Relaxed structures from a DFT study of the gas-phase ligand exchange InHCl2 + AlH3 → InH2Cl + AlH2Cl

They can include metastable forms and fragments. Learned potentials proposed many of the starting structures.

The products' complex (1 Al, 2 Cl, 4 H and 1 In atoms, singlet), relaxed in ωB97X-D3(BJ):
8
pbc="F F F"
In -0.883 0.829 -1.028
Cl -1.372 -0.442 1.17
Cl 1.95 0.448 1.999
H -0.673 2.441 -0.55
Al 0.796 -0.819 0.78
H 1.116 -2.344 0.612
H -1.709 -0.05 -2.221
H 0.776 -0.063 -0.762

The reactants' complex (1 Al, 2 Cl, 4 H and 1 In atoms, singlet), relaxed in ωB97X-D3(BJ):
8
pbc="F F F"
In 0.18 -0.031 1.239
Cl -0.571 -1.831 2.451
Cl 1.259 1.711 2.274
H 1.051 -0.561 -0.357
Al -0.21 0.036 -1.438
H -1.107 0.572 -0.018
H -0.959 -1.222 -2.011
H 0.357 1.324 -2.14
